Calculated properties

Crystal	Symmetry	Case	Functional	Remark	Valence band maximum below the vacuum level [eV]
N$_2$PbSi	P3m1	freestanding sheet, number of layers: 1	HSE06@PBE	doubtful	6.55